Computed values

H-elimination step cyclo[CCCHCHCHCH]* → cyclo[CCCCHCHCH]* + H* on an Mo(321) slab by RPBE//rev-vdW-DF2 → activation barrier relative to the adsorbed reactant 0.98 eV
reaction Ru(CH3)Cp(CO)2* → Ru(CH3)Cp(CO)* + CO* on Ru(0001) by rev-vdW-DF2 (remark: this method missed its lab check; the saddle has no imaginary mode on a rigid slab; it probably has a faster way to split) → activation barrier relative to the adsorbed reactant 0.19 eV, TS energy vs. gas-phase reactant -2.64 eV